Simulation summary

Calculations on a 5-layer stack of WS2 in AbA CaC AbA CaC AcA stacking (sites lettered from the bottom, anions in capitals) with rev-vdW-DF2 (remark: not checked against measurements) yield an E_VBM − E_vac (top side) of -5.329 eV and a CBM energy referenced to the top-surface vacuum level of -4.258 eV.
With HSE06 on r²SCAN+rVV10 geometries, we obtain for a bilayer of α-In2Se3 (fourfold side up) on α-In2Se3 (fourfold side down) in AbBcA BaCcB stacking (under a vertical pressure of 4 GPa, sites lettered from the bottom, anions in capitals) (remark: not checked against measurements; a layer's own planes slip at some shifts, so it may keep its form only by symmetry) a valence band edge vs. the vacuum level above the top surface (at 0.42 of the way along Γ→K) of -5.163 eV, a projected weight of the highest-energy valence band state on layer 1 from the bottom of 51 %, a projected weight of the highest-energy valence band state on layer 2 from the bottom of 49 %, a zone-center conduction-band minimum (CBM) measured from the upper-surface vacuum level of -4.094 eV, a share of the CBM partial charge density in layer 1 from the bottom of 48 % and a share of the CBM partial charge density in layer 2 from the bottom of 52 %.